Simulation summary

Task: estimate the DFT (PBE) result for Lu2Y2O3S3 [Pm, monoclinic] (remark: doubtful: it includes the strain energy of another functional's geometry).
Answer: E_mix (ref. Y4O3S3 and Lu4O3S3, both Pm) 1.454 meV per atom